With AM05, we obtain for Cd₃AsBr₃ (#6) an effective mass of electrons of 0.15 m_e.
With HSE06 hybrid DFT, we obtain for RbKBaSnI6 (R3) an effective mass of electrons of 0.81 m_e.
With GGA-PBEsol, we obtain for BiK₂IO₆ (#225) an effective mass of electrons of 0.28 m_e.
With DFT-LDA, we obtain for Sb2Te2O7 (C2/m) an effective mass of electrons of 0.97 m_e.
With SOGGA11, we obtain for Ga₂Sc₂YN₅ (#139) an effective mass of electrons of 0.31 m_e.
With HSE06 hybrid DFT, we obtain for RbCsI2Se6 (Pm) an effective mass of electrons of 0.40 m_e.
With rev-vdW-DF2, we obtain for WScN₃ (#26) an effective mass of electrons of 0.58 m_e.
Calculations on K₃Cs₂FrBr₆ (#12) with r2SCAN+rVV10 yield an effective mass of electrons of 0.37 m_e.
With r2SCAN meta-GGA, we obtain for CsK2Br3 (Immm) an effective mass of electrons of 0.39 m_e.
With HSE06 hybrid DFT, we obtain for NaCsS (#166) an effective mass of electrons of 0.37 m_e.
Calculations on Rb2TlInBr4 (P2/m) with GGA-PBEsol yield an effective mass of electrons of 0.42 m_e.
With SG4, we obtain for GaZn₂AgTe₄ (#121) an effective mass of electrons of 0.07 m_e.
Calculations on Al₂PSbO₈ (#65) with MGGAC yield an effective mass of electrons of 0.38 m_e.
Calculations on CsRb2KH4 (Cmmm) with HSE06 hybrid DFT yield an effective mass of electrons of 0.50 m_e.
With r2SCAN meta-GGA, we obtain for BiNaTe₂ (#160) an effective mass of electrons of 0.17 m_e.
With HSE06 hybrid DFT, we obtain for Cd₂HgSSe₂ (#156) an effective mass of electrons of 0.08 m_e.
With r2SCAN meta-GGA, we obtain for GaKSi (#194) an effective mass of electrons of 0.32 m_e.
With GGA-PBEsol, we obtain for HgMg₅Se₄Te₂ (#156) an effective mass of electrons of 0.11 m_e.
With HSE06 hybrid DFT, we obtain for CdCaOS (#186) an effective mass of electrons of 0.28 m_e.
With GGA-PBEsol, we obtain for ScYGe₂O₇ (#5) an effective mass of electrons of 0.47 m_e.
With GGA-PBEsol, we obtain for Cd5ZnSeS3Te2 (Cm) an effective mass of electrons of 0.08 m_e.
With DFT-LDA, we obtain for PbPtYLi (#216) an effective mass of electrons of 0.35 m_e.
Calculations on ordered SnPbS₁.₅Se₀.₅ (#8) with HLE17 (remark: doubtful) yield an effective mass of electrons of 0.19 m_e.
Calculations on TaBiSr₂O₆ (#148) with r2SCAN meta-GGA (remark: doubtful) yield an effective mass of electrons of 0.83 m_e.
With DFT-LDA, we obtain for Al₂Si₂O₇ (#12) an effective mass of electrons of 0.43 m_e.
With HSE06 hybrid DFT, we obtain for SnZn₃CdO₆ (#160) an effective mass of electrons of 0.22 m_e.
With GGA-PBEsol, we obtain for GaPtNb (#216) an effective mass of electrons of 0.11 m_e.
With r2SCAN meta-GGA, we obtain for OsRbF₆ (#148) (remark: doubtful) an effective mass of electrons of 6.42 m_e.
Calculations on Zn₂Sr₂O₂SeTe (#156) with r2SCAN meta-GGA yield an effective mass of electrons of 0.22 m_e.
With GGA-PBEsol, we obtain for CsNaLi4AsP (Pmm2) an effective mass of electrons of 0.26 m_e.
With SCAN+rVV10, we obtain for Ga₃In₂P₃S₃ (#25) an effective mass of electrons of 0.17 m_e.
Calculations on HgAt₂ (#137) with HLE17 yield an effective mass of electrons of 0.19 m_e.